Formula	System	Theory	Remark	Ec − ε(0/2+) [eV]	ε(0/2+) − Ev [eV]
self-localized holes in the peroxide configuration (q = +2) in an amorphous In-Zn-O network with 2 In to every 1 Zn	avg. of sites at the VB top	r2SCAN	a learned potential made the glass; not checked against measurements, and a related check on crystals missed	0.96	-0.08